[optB88-vdW] quicksilver in #12: structural energy difference relative to the P6/mmm form = -1.52 meV atom⁻¹
[GGA-PBE] face-centered cubic titanium (remark: doubtful: it includes the strain energy of another functional's geometry): structural energy difference relative to the P6/mmm form = 62.45 meV atom⁻¹
[PW91] tungsten(VI) sulfide in #130 (remark: doubtful: it includes the strain energy of another functional's geometry): structural energy difference relative to the P6/mmm form = -261.5 meV atom⁻¹